Q: What does r2SCAN meta-GGA give for Pt3 Sc4 [R3̄m, no. 166]?
A: The interband ε2 (0.5 eV) is 54, the interband ε2 (0.75 eV) is 36, the interband ε2 (1 eV) is 42, the interband ε2 (1.25 eV) is 37, the interband ε2 (1.5 eV) is 22 and the interband ε2 (2 eV) is 12.

Task: estimate the r2SCAN meta-GGA result for Cr4 Rh1 Ta5 [P4/mmm, no. 123].
Answer: interband ε2 (0.5 eV) 78, interband ε2 (0.75 eV) 53, interband ε2 (1 eV) 43, interband ε2 (1.25 eV) 32, interband ε2 (1.5 eV) 27 and interband ε2 (2 eV) 27

Q: What does r2SCAN meta-GGA give for Ir4 La2 Sb3 Sn1 [P4̄m2, no. 115]?
A: The interband ε2 (0.5 eV) is 30, the interband ε2 (0.75 eV) is 19, the interband ε2 (1 eV) is 19, the interband ε2 (1.25 eV) is 24, the interband ε2 (1.5 eV) is 18 and the interband ε2 (2 eV) is 14.

Q: What does r2SCAN meta-GGA give for Ag1 Au1 Zn1 Zr1 [F4̄3m, no. 216]?
A: The interband ε2 (0.5 eV) is 11, the interband ε2 (0.75 eV) is 40, the interband ε2 (1 eV) is 37, the interband ε2 (1.25 eV) is 31, the interband ε2 (1.5 eV) is 26 and the interband ε2 (2 eV) is 14.

Q: What does r2SCAN meta-GGA give for Ge3 Pt2 [R3̄c, no. 167]?
A: The interband ε2 (3 eV) is 15 and the interband ε2 (5 eV) is 9.8.

Q: What does r2SCAN+rVV10 give for Ag3 Hf1 S4 [P4̄3m, no. 215]?
A: The interband ε2 (3 eV) is 1.1 and the interband ε2 (5 eV) is 4.8.

Q: What does r2SCAN+rVV10 give for Ba2PdSn [R3m]?
A: The interband ε2 (3 eV) is 4.8 and the interband ε2 (5 eV) is 3.5.

Q: What does r2SCAN+rVV10 give for Ru1 Se2 [C2/m, no. 12]?
A: The interband ε2 (3 eV) is 15 and the interband ε2 (5 eV) is 9.0.